First-principles data

* (001)-oriented Ni₃Pd₂ surface (C2/m, #12), 10.9 Å thick film: LDA magnetic moment per atom 0.54 Bohr magnetons per atom
* Al (aluminum) (Fm3̄m, #225), (001) slab, 10.1 Å thick film: r²SCAN surface energy 1.11 J/m^2; vs lab value: Al (Fm-3m): mean surface energy 1.08 J/m² (polycrystal)
* (112̄0)-oriented ordered In₀.₅Al₀.₅Sb surface (R3m, #160), 9.1 Å thick film: PBE0@PBE electron affinity 3.37 eV
* TaSeS, two-dimensional (2D) nanosheet: r²SCAN (remark: doubtful) work function 5.70 eV